When lutetium silver sulfide (LuAgS2) [R-3m] is calculated with r2SCAN, the V/N is 21 A^3/atom.

We ran r2SCAN on scandium tantalum carbide (Sc2TaC3) [P-3m1] and found that its V/N is 12 A^3/atom.

We ran HSE06+D3 on AgBeCuSiTe4 [Pc] and found that its computed bandgap energy is 1.7 eV.

When Bi2C8NaTaZr8 [P3m1] is calculated with r2SCAN, the magnetic moment per atom is 0.0 Bohr magnetons per atom.